Simulation summary

| Formula | Space group | Functional | Remark | Energy of formation [eV per atom] |
|---|---|---|---|---|
| MoSi₄C₅ | P3m1 | PET-OMAD-S (machine-learned potential) | - | -0.04 |
| CuAu-ordered AlGaN2 | P-4m2 | PET-MAD-S 1.6 (machine-learned potential) | - | -1.16 |
| SnZn3O4 | P3m1 | GGA-PBE | - | -1.27 |
| Fe₃Ba₂As₄ | Ibam | GGA-PBE | - | -0.59 |
| CrLi₃S₄ | P4̄3m | BLYP | - | -1.14 |
| AlCuCs₂I₆ | Fm3̄m | WC | doubtful: it includes the strain energy of another functional's geometry | -1.14 |
| Al₈CuAg₆Pt | Pmmm | r2SCAN meta-GGA | doubtful: it includes the strain energy of another functional's geometry | -0.12 |
| W₃Zr₂N₅ | R3̄m | GGA-PBE | - | -0.56 |
| AlInCuMn | P4mm | GGA-PBE | - | -0.02 |
| KCrAs2O7 | C2 | GGA-PBE | - | -1.42 |
| Ge2Al2Se5 | P-3m1 | RPBE | doubtful: it includes the strain energy of another functional's geometry | -0.43 |
| TlInBi2 | P4/mmm | MACE-MPA-0 (machine-learned potential) | - | 0.03 |